When the (001) facet of NiSbSe in P213 (12.1 Å film) is calculated with WC, the vacuum work function is 4.61 eV.

We ran DFT (PBEsol) on Zr4CN in Cmmm and found that its formation energy from the elements is -1.03 eV per atom.

When a neutral interstitial H atom (H_i) in ordered Hf0.5Zr0.5GeO4 in I-4 (24-atom cell, from the pure elements) is calculated with SevenNet-0 (machine-learned potential), the E_form is 0.95 eV.

We ran PW91 on clinopyroxene calcium magnesium metasilicate and found that its effective mass of electrons is 0.45 mₑ.

We ran DFT (PBE) on MoCoS2Se2 in Cm and found that its mean density of states in a window of roughly ±0.2 eV centred on E_F is 0.684 states/eV per atom.

We ran DFT-LDA on ordered Sc0.375In0.375Al0.125Ga0.125N in Cm and found that its theoretical density is 6.562 g/cm³, its average nearest-neighbor distance is 2.173 angstrom, its lattice parameter a is 20.50 angstrom, its b is 3.142 angstrom, its c lattice constant is 5.428 angstrom and its interaxial angle β in the conventional cell is 95.16 °.

We ran DFT (PBEsol) on the (100) facet of tungsten digermanide in I4/mmm (8.4 Å film) and found that its vacuum work function is 4.57 eV.

We ran DFT (PBE) on the (11-20) facet of hexagonal molybdenum phosphide (11.3 Å film) and found that its vacuum work function is 4.59 eV.

When the (11-20) facet of SnPbSe2 in R-3m (4.3 Å film) is calculated with DFT (PBE), the conduction band minimum below the vacuum level is 3.39 eV.

When the (100) facet of tetragonal hafnium oxide (3.6 Å film) is calculated with DFT (PBE) (remark: doubtful: it includes the strain energy of another functional's geometry), the surface energy per unit area is 0.83 J m-2.

When N on the O site (N_O) (1-fold site) in cadmium selenite in Pnma (8.33% N) is calculated with PBE+D3, the net spin magnetization integrated over the cell is 1 μB and the largest single-site spin moment (m_max) is 0.457 μB.

When Pt3PdGe2Si2 in Pm is calculated with DFT (PBE), the atomic volume is 16.2 Å3/atom.